Calculations on monoclinic Sr2Mg(BO3)2 (space group C2/m) with r2SCAN yield a formation energy of -3.1 eV/atom. With r²SCAN+U, we obtain for trigonal K3PuNb2O9 (space group P-3m1) an energy above hull of 31 meV/atom and a density of 5.61 g/cm³. Calculations on tetragonal Zr3Ir2Zn (space group P4/mmm) with r2SCAN yield an interband ε2 (0.5 eV) of 42, an interband ε2 (0.75 eV) of 39, an interband ε2 (1 eV) of 42, an interband ε2 (1.25 eV) of 33, an interband ε2 (1.5 eV) of 31 and an interband ε2 (2 eV) of 21. With r2SCAN, we obtain for monoclinic Ba3PtSn3 (space group C2/m) a plasma frequency of 2.41 eV, a rms Fermi velocity of 3.91 ×10⁵ m/s, a resistivity times mean free path of 36.0 ×10⁻¹⁶ Ω m², a lowest plasma frequency of 1.35 eV, a highest plasma frequency of 2.87 eV and a resistivity times mean free path along best axis of 24.4 ×10⁻¹⁶ Ω m². Calculations on TiCoRuSi (space group F-43m) with r2SCAN yield a colour CIELAB (L*) of 74, a colour CIELAB (a*) of -1, a colour CIELAB (b*) of -8 and a colour CIELAB (C*) of 8. Calculations on tetragonal Sr2Ni3RhSb4 (space group P-4m2) with r2SCAN yield an absorption of a small sphere in water (400 to 700 nm) of 24 μm²/μm³ and an absorption of a small sphere in water (700 to 1350 nm) of 7.9 μm²/μm³. Calculations on rhombohedral Sc4NiRh2Ga (space group R-3m) with r2SCAN yield a resistivity times mean free path along worst axis of 12.8 ×10⁻¹⁶ Ω m². Calculations on KAs4O6Cl (space group P6/mmm) with r²SCAN+rVV10 yield a hole mass (in the ab plane) of 2.4 m_e and a hole mass (along c) of 0.91 m_e. With r2SCAN, we obtain for cubic HfRuZn4 (space group F-43m) a bulk over shear modulus of 1.65, a longitudinal sound speed of 5.25 km/s, a transverse sound speed of 3.04 km/s, a mean sound speed of 3.37 km/s, a Debye temperature of 415 K and a minimum lattice thermal conductivity of 1.1 W/(m K). With r2SCAN, we obtain for monoclinic Sr2YScS4 (space group P2/m) a reflectance (450 nm) of 6 %, a reflectance (550 nm) of 9 %, a reflectance (633 nm) of 32 % and a reflectance (650 nm) of 36 %. With HSE06, we obtain for monoclinic C4H17N2O12P3Zn2 (space group Pc) a calculated least direct gap of 6.72 eV and a calculated band gap with spin-orbit coupling of 6.66 eV. With r2SCAN, we obtain for tetragonal V5Mo4Ni (space group P4/mmm) a magnetic moment of 0.2 μB/atom. Calculations on triclinic Sr2Ru3O10 (space group P-1) with r²SCAN shifted to the HSE06 gap yield a calculated onset above band gap of 0.02 eV, an onset of direct absorption at 10 per μm of 1.23 eV, a direct absorption at 589 nm of 23 per μm and an efficiency of an ideal solar cell 0.5 μm thick by direct absorption of 32.4 %. Calculations on tetragonal VNi2Pt (space group I-4m2) with r2SCAN yield an elastic constant (C11) of 327 GPa, an elastic constant (C12) of 208 GPa, an elastic constant (C13) of 187 GPa, an elastic constant (C33) of 331 GPa, an elastic constant (C44) of 136 GPa and an elastic constant (C66) of 175 GPa. Calculations on orthorhombic Ca3NiZn2 (space group Pnma) with r2SCAN yield a nearest neighbours (Ni–Zn) of 2.43 Å and a nearest neighbours (Ca–Ni) of 2.96 Å. Calculations on orthorhombic Ba3Pd4In4 (space group Immm) with r2SCAN yield a reflectance (450 nm) of 53 %, a reflectance (550 nm) of 44 %, a reflectance (633 nm) of 53 % and a reflectance (650 nm) of 54 %.